[r2SCAN+rVV10] YCsGe2Cl8 (P-1): electric field gradient V_zz at Cs = 6.38 ×10²¹ V/m², EFG asymmetry parameter η at the Cs site = 0.72, magnitude of the Cs quadrupole coupling constant = 0.529 MHz, highest NQR transition frequency for Cs = 0.107 MHz, electric field gradient V_zz at Y = 6.73 ×10²¹ V/m², EFG asymmetry parameter η at the Y site = 0.96
[r2SCAN+rVV10] Bi2Zr3 (Pnma): ΔH_f = -0.45 eV atom⁻¹
[DFT (r2SCAN)] Ba4Pd3 (I-43d): elastic stiffness C11 = 49.6 GPa, elastic stiffness C12 = 15.3 GPa, elastic stiffness C44 = 8.6 GPa
[hybrid DFT (HSE06)] C10H12N6O2 (P2_1/c): calculated E_gap = 4.36 eV
[r2SCAN+rVV10] Sr3Rh2Pd2Sb4 (P-3m1): ΔH_f = -0.82 eV atom⁻¹
[r2SCAN+rVV10] PbTe (I4/mmm) (remark: elastically unstable): elastic stiffness C11 = 71.1 GPa, elastic stiffness C12 = 42.8 GPa, elastic stiffness C13 = 0.4 GPa, elastic stiffness C33 = 33.7 GPa, elastic stiffness C44 = -8.0 GPa, elastic stiffness C66 = 55.2 GPa
[DFT (r2SCAN)] Fe2Ca2CP2 (C2/m): total magnetic moment per atom = 0.00 Bohr magnetons per atom
[DFT (r2SCAN)] Ga2FeTa6 (P-62m): ratio of absorption cross-section to particle volume for a small sphere suspended in water at wavelengths of 400 to 700 nm = 12 μm²/μm³, ratio of absorption cross-section to particle volume for a small sphere suspended in water at wavelengths of 700 to 1350 nm = 4.2 μm²/μm³
[DFT (r2SCAN)] Co5Mo (P-62m): elastic stiffness C11 = 379 GPa, elastic stiffness C12 = 213 GPa, elastic stiffness C13 = 121 GPa, elastic stiffness C33 = 350 GPa, elastic stiffness C44 = 86.4 GPa
[DFT (r2SCAN)] Sc3PdO (I4/mcm): average net Bader charge per Sc atom = 1.47 e, average net Bader charge per Pd atom = -2.85 e, average net Bader charge per O atom = -1.55 e
[DFT (r2SCAN)] TlLiS2 (I-42d): atomic volume = 23.8 A^3/atom
[r2SCAN+rVV10] CeBr3Cl (C2/m): atomic volume = 32.6 A^3/atom
[DFT (r2SCAN)] ScRu5Ga4 (P4/mmm): elastic stiffness C11 = 304 GPa, elastic stiffness C12 = 147 GPa, elastic stiffness C13 = 156 GPa, elastic stiffness C33 = 297 GPa, elastic stiffness C44 = 95.7 GPa, elastic stiffness C66 = 108 GPa
[r2SCAN+rVV10] ZnY3Te (C2/m): average net Bader charge per Y atom = 1.08 e, average net Bader charge per Zn atom = -1.58 e, average net Bader charge per Te atom = -1.67 e
[DFT (r2SCAN)] Ti3ON (R3c): interband ε_2 at 0.5 eV = 24, interband ε_2 at 0.75 eV = 33, interband ε_2 at 1 eV = 41, interband ε_2 at 1.25 eV = 34, interband ε_2 at 1.5 eV = 26, interband ε_2 at 2 eV = 18
[r2SCAN shifted to the HSE06 gap] HfCu2TeSeS (C2/m): static refractive index n(0) = 3.15, optical dielectric constant = 9.90, index of refraction n for 589 nm light = 3.42, birefringence in the long-wavelength limit = 0.477, optical birefringence at 589 nm = 0.449, photon energy at which the direct absorption coefficient reaches 1 μm⁻¹ = 1.07 eV